## TiPdGe (P4/nmm)
r²SCAN results
ΔEf: -0.44 eV atom⁻¹

## In3Al2As5 (Cm)
r²SCAN results
ΔEf: -0.48 eV atom⁻¹

## MgCd3Sn2O6 (P3m1)
revTPSS results
remark: doubtful: it includes the strain energy of another functional's geometry
ΔEf: -1.17 eV atom⁻¹

## Hf4Se3S5 (P3m1)
r²SCAN+rVV10+SOC results
remark: doubtful: it includes the strain energy of another functional's geometry
ΔEf: -1.75 eV atom⁻¹

## GePb2C2Sn (P3m1)
PET-MAD-S 1.6 (machine-learned potential) results
ΔEf: 1.03 eV atom⁻¹

## NbSiC2 (P3m1)
r²SCAN results
remark: doubtful: it includes the strain energy of another functional's geometry
ΔEf: -0.04 eV atom⁻¹

## Lu2ScAlO6 (I4/m)
revPBE results
remark: doubtful: it includes the strain energy of another functional's geometry
ΔEf: -3.09 eV atom⁻¹

## ordered W0.25Mo0.75Se2 (Imm2)
LDA results
ΔEf: -0.65 eV atom⁻¹

## β-SbO2 (C2/c)
MACE-MPA-0 (machine-learned potential) results
ΔEf: -1.55 eV atom⁻¹
experiment: Sb2O4 (phase not stated): formation enthalpy = -895 kJ/mol (298 K)

## ordered In0.5Ga1.5O3 (R3)
PBEsol results
ΔEf: -1.85 eV atom⁻¹

## PtV3Si4 (Pm)
PET-OMat-S (machine-learned potential) results
ΔEf: -0.32 eV atom⁻¹

## PbTi2ZrO6 (I-42m)
MACE-MPA-0 (machine-learned potential) results
ΔEf: -2.66 eV atom⁻¹

## VScC2 (R-3m)
PET-OMat-S (machine-learned potential) results
ΔEf: -0.48 eV atom⁻¹

## GaCu2BTe4 (I-4)
vdW-DF-cx results
remark: doubtful: it includes the strain energy of another functional's geometry
ΔEf: -0.01 eV atom⁻¹

## InBNSb (Pmm2)
r²SCAN results
remark: doubtful: it includes the strain energy of another functional's geometry
ΔEf: 0.23 eV atom⁻¹

## NaRu3Si2 (P6/mmm)
PBEsol results
ΔEf: -0.02 eV atom⁻¹